First-principles data

r²SCAN with HSE06's shift predicts that amorphous Ge–As–Te (38 at.% Ge, 23 at.% As and 39 at.% Te) (remark: a learned potential made the glass) has a refractive index (1550 nm) of 4.608.

r²SCAN with HSE06's shift gives amorphous Si25Ge22Sb22Te31 (remark: a learned potential made the glass; this method failed a lab check: Tauc gap, between like materials) a calculated Tauc band gap of 0.503 eV.

r²SCAN+rVV10 gives amorphous Hf54Si36Al10 oxide (remark: a learned potential made the glass) a ρ of 6.234 g/cm³, an E of 114.722 GPa, a mean number of nearest neighbours around a cation of 5.202, an average bond length of 1.939 Å and an energy of formation ΔEf of -3.364 eV per atom.

r²SCAN+rVV10 predicts that amorphous Si56B29Al15 oxynitride with 30% N (remark: a learned potential made the glass; the cells have voids) has a compressional wave velocity of 6.91 km/s and a transverse sound velocity vt of 4.00 km/s.

r2SCAN meta-GGA gives amorphous HfTaOx (Hf:Ta = 69:31) (remark: a learned potential made the glass) an εs of 19.534.

r2SCAN meta-GGA predicts that amorphous Sn–Ge–Se (5 at.% Sn, 26 at.% Ge and 69 at.% Se) (remark: a learned potential made the glass) has an εs of 9.485.

r²SCAN+rVV10 gives amorphous Al-Si-O-N (cation ratio Al:Si = 76:24, N/(N+O) = 0.48) (remark: a learned potential made the glass) a harmonic lattice specific heat CV at 100 K of 0.200 J/(g K), a harmonic lattice specific heat CV at 150 K of 0.369 J/(g K), a harmonic lattice specific heat CV at 200 K of 0.522 J/(g K), a harmonic lattice specific heat CV at 250 K of 0.651 J/(g K), a harmonic lattice specific heat CV at 300 K of 0.756 J/(g K) and a harmonic lattice specific heat CV at 400 K of 0.904 J/(g K).

r²SCAN+rVV10 predicts that amorphous Hf83Ta17 oxide (remark: a learned potential made the glass) has a harmonic lattice specific heat CV at 100 K of 0.116 J/(g K), a harmonic lattice specific heat CV at 150 K of 0.171 J/(g K), a harmonic lattice specific heat CV at 200 K of 0.215 J/(g K), a harmonic lattice specific heat CV at 250 K of 0.248 J/(g K), a harmonic lattice specific heat CV at 300 K of 0.273 J/(g K) and a harmonic lattice specific heat CV at 400 K of 0.305 J/(g K).